Computed values

With r2SCAN+U+rVV10, we obtain for RbPuTiCl<sub>6</sub> (#15) an average volume per atom of 31.7 Å³/atom.
With r2SCAN, we obtain for Ru<sub>2</sub>VGe (#123) an average volume per atom of 13.4 Å³/atom.
With r2SCAN, we obtain for Mg<sub>8</sub>Au<sub>3</sub>Bi<sub>2</sub> (#65) an average volume per atom of 23.0 Å³/atom.
Calculations on La<sub>2</sub>Pd<sub>3</sub>AgGa<sub>4</sub> (#115) with r2SCAN yield an average volume per atom of 20.0 Å³/atom.
With r2SCAN, we obtain for V<sub>3</sub>CrPd<sub>12</sub> (#123) an average volume per atom of 14.7 Å³/atom.
With r2SCAN+rVV10, we obtain for (H<sub>3</sub>O)C<sub>2</sub>O<sub>2</sub>Cl<sub>2</sub>F·5H<sub>2</sub>O (#2) an average volume per atom of 9.9 Å³/atom.
With r2SCAN, we obtain for LaHgO<sub>2</sub>Cl (#11) an average volume per atom of 19.6 Å³/atom.
Calculations on MgMn<sub>2</sub>O(PO<sub>4</sub>)<sub>2</sub> (#62) with r2SCAN+U yield an average volume per atom of 11.4 Å³/atom.